Compound & Space group & Theory & Result \\
\hline
NaCaVCl6 & P-31c & r²SCAN+U+rVV10 & E$_{hull}$ 12 meV atom⁻¹; crystallographic density D$_x$ 2.46 g/cc \\
PbLa$_2$Cl$_8$ & C2/m & r²SCAN shifted to the HSE06 gap + SOC & long-wavelength index of refraction 2.03; electronic contribution to the dielectric constant 4.11; optical constant n at 589 nm 2.08; optical birefringence (λ → ∞) 0.081; birefringence Δn at 589 nm 0.089; Abbe number V$_d$ 25 \\
Rb3SmY2S6 & C2/m & r²SCAN+rVV10 & electron effective mass 0.56 m0 \\
LaAgZn11 & C2/m & r2SCAN & ε$_2$ at 3 eV excluding the intraband (Drude) term 11; ε$_2$ at 5 eV excluding the intraband (Drude) term 5.0 \\